Simulation summary

Q: What does RPBE//r²SCAN+rVV10 give for the etch step (*N)2(*NH)Si(NH2) + HF(g) → (*N)2(*NH)SiF + NH3(g) (HF replacing NH2, with a neighbouring group of the surface as the proton's relay) on a-Si3N4 surface model with 4.3 NH2 sites and 4.3 NH sites per nm² (Si site with initial Si-N bond lengths of 1.71, 1.71, 1.81 and 1.85 Å, cleavage of the 1.71 Å bond, 1.16 nm² surface cell) (remark: r2SCAN+rVV10 missed its lab check on barriers; its edge-sharing tetrahedra may be unusually reactive; one patch of a glass that a learned potential made; one site of one small amorphous model; other bonds change too; the surface is metastable, as it has a lower form)?
A: The activation barrier (from an intermediate) is 1.42 eV, the transition state energy E_TS referenced to the free reactants is 0.68 eV and the reverse barrier from an intermediate is 1.65 eV.